{"compound": "GaCuSiSe4", "space_group": "I-4, tetragonal", "system": "for T = 600 K", "method": "r²SCAN", "lattice thermal conductivity within one 100 nm grain (a) [W/(m K)]": 1.8, "lattice thermal conductivity within one 100 nm grain (b) [W/(m K)]": 1.8, "lattice thermal conductivity within one 100 nm grain (c) [W/(m K)]": 2.5}